Computed values

Calculations on the bimolecular gas-phase O-transfer step from CoCl2 + N2O to CoOCl2 + N2 with ωB97X-D3(BJ) yield a Hirshfeld charge on the Co in the first reactant of 0.44 e, a N-O distance (reacting bond in the second reactant) of 1.18 Å, a N-O Mayer bond order (reacting bond in the second reactant) of 1.74 and a Hirshfeld charge on the N at the reaction site in the second reactant of 0.22 e.